Computed values

Q: What does HSE06 hybrid DFT give for Ba3CdNb2O9 in P-3m1?
A: The calculated bandgap is 4.5 eV.

Task: estimate the r2SCAN meta-GGA result for In3I2Br in P-3m1.
Answer: clamped-ion permittivity ε∞ computed with the r2SCAN functional 7.20